TiW₇ [Cmmm] by r2SCAN meta-GGA => lattice parameter a 3.167 Å, unit-cell parameter b 4.491 Å, cell length c 17.91 Å